Calculated properties

Compound & Space group & Method & Lattice constant a [Å] & Lattice constant c [Å] & Density [g/cm³] & Mean distance to the nearest neighbour [Å] \\
\hline
In2GaAs3 & I-4m2 & DFT (PBE) & 4.271 & 18.17 & 5.251 & 2.597 \\